DFT results

[rev-vdW-DF2] Hf(HCl)(NH)Cl3 adsorbed on Hf/N-terminated HfN(100) (remark: some starts fell apart, so it may be short-lived): shortest bond from adsorbate Hf to surface N = 2.13 Å, shortest bond from adsorbate Hf to surface Hf = 3.08 Å, shortest bond from adsorbate Cl to surface Hf = 2.61 Å, shortest bond from adsorbate N to surface Hf = 2.12 Å, longest Hf-Cl bond length within the adsorbate = 2.86 Å, Cl-H bond length within the adsorbate = 1.30 Å